Computed values

Q: What does the study of adsorption in BEEF-vdW (on RPBE's structures) give for the (100) surface of TbNi4In [F-43m]?
A: The BEEF-vdW ensemble spread of the O* binding energy is 0.15 eV.